{"formula": "TiRu3Al2", "sg": "P4/mmm", "case": "neutral Vac_Ru (next to 8 Al), pure-element reservoirs, 24-atom supercell", "xc": "r²SCAN+D3(BJ)+SOC", "formation energy [eV]": 1.8}
{"formula": "ScAgPtO4", "sg": "Imma", "xc": "r2SCAN", "theoretical largest spacing between adjacent energy levels near the Fermi level [eV]": 1.290, "theoretical ε(lowest unoccupied) − ε(highest occupied) [eV]": 1.290}
{"formula": "TiPt4S3Se7", "sg": "Cm", "case": "Sb_Se (site 5 of 7), 14.3% Sb doping", "xc": "rev-vdW-DF2", "D(E) averaged from about 0.4 eV below to about 0.4 eV above E_F [states/eV per atom]": 0.251}
{"formula": "In2PbF4", "sg": "I4/mmm", "case": "two-dimensional crystal, 3-layer-thick film", "xc": "HSE06", "EA [eV]": 3.3}
{"formula": "CuAl5", "sg": "Pmmm", "case": "(110) surface, 6.7 Å film", "xc": "r2SCAN", "D(E) averaged from about 0.2 eV below to about 0.2 eV above E_F [states/eV per atom]": 0.453}
{"formula": "CaRu2GeAs", "sg": "I4mm", "xc": "SevenNet-l3i5 (machine-learned potential)", "frequency of the lowest Γ-point optical mode (negative values denote imaginary frequencies) [cm^-1]": 101.7}
{"formula": "Ti4Co3 (0001)", "sg": "P6_3/m", "case": "thickness t = 8.4 Å", "xc": "r2SCAN", "electron work function [eV]": 4.0}
{"formula": "B2Al8P2SbAs7", "sg": "Pm", "xc": "r2SCAN", "energy relative to the composition-weighted average of BAl4PSb4 and BAl4PAs4 in their R3m forms [meV/atom]": 30.19}